First-principles data

With r²SCAN+rVV10, we obtain for MoAl2Se4 [P-1] a calculated band gap of 0.00 eV.

With r²SCAN+U, we obtain for W4Ru6O27 [C2/m] a volume of 20.9 Å³ per atom.

With a fit to the RPA's screening (on r²SCAN's bands), we obtain for GaAlB2O6 [C2/c] an inverse range of the screening of 1.55 Å⁻¹.

Calculations on Ta3W [P4/mmm] with r²SCAN, from the Fermi surface yield a mean plasma frequency of 6.69 eV.

Calculations on AlTi5Sb2 [I4/mcm] with r2SCAN meta-GGA yield a volume of 17.8 Å³ per atom.

Calculations on RhAgTe2 [R3m] with r2SCAN meta-GGA (remark: the crystal is unstable) yield an energy given off on taking up solid S of 1.46 eV per S atom.

Calculations on LaCu3O5C [Pmn2_1] with r²SCAN+rVV10 yield a density of 4.45 g/cm³, an energy above competing phases of 93 meV/atom and a cohesive energy of 5.49 eV/atom.

With r²SCAN+DMFT at 600 K with a fixed double counting, we obtain for Ga4Co3Li3 [P-3] (double counting: fixed, bands: r2scan, kelvin: 600) a magnetic ions' share of the states at the poorer edge of the gap by DMFT, taken as 0 if there is no gap or a wide band sets it of 0.00 %.

With r2SCAN meta-GGA, we obtain for the (041) surface plane of NaSbO3 [Cmcm] (remark: may be polar) a surface energy of 1.16 J/m².

Calculations on Y3O5 [C2] with r2SCAN meta-GGA (remark: the magnetic order is undecided) yield a largest atomic moment of 0.32 μB, a magnetisation of 0.02 T and a lead of parallel spins over the best other order of 0.0 meV per magnetic atom.

Calculations on LaAuS [Pnma] with r²SCAN+rVV10 yield a volume of 25.5 Å³ per atom.

Calculations on V4AlC4 [I4/m] with DFT (PBEsol) yield a shear modulus of 150 GPa and a Young's modulus of 374 GPa.

Calculations on Cu3As2 [R-3m] with r²SCAN+rVV10 yield a calculated band gap of 0.00 eV.

Calculations on Zn3W4 [R-3m] with r2SCAN meta-GGA yield an energy of formation of 0.24 eV per atom.

Calculations on SnZrGe2 [P2_1/c] with r2SCAN meta-GGA yield an energy of formation of -0.39 eV per atom.

Calculations on the (010) surface plane of BiSbCl8 [P2_1/c] with r²SCAN+rVV10 yield a surface energy of 0.10 J/m².